Simulation summary

Compound	Space group	Method	V/N [Å3/atom]
Cu3 Ge1 O5	P2/c, #13	r²SCAN	11.4